detailed balance with unit sticking on r2SCAN+rVV10//rev-vdW-DF2 predicts that AlH<sub>2</sub>(N(CH<sub>3</sub>)<sub>2</sub>)(ads) on Mo(110) (remark: the same calculation in rev-vdW-DF2 missed its lab check on binding energies) has a lg(k<sub>des</sub>/s⁻¹) at T = 200 °C of -19.5, a lg(k<sub>des</sub>/s⁻¹) at T = 300 °C of -13.0 and a lg(k<sub>des</sub>/s⁻¹) at T = 400 °C of -8.4.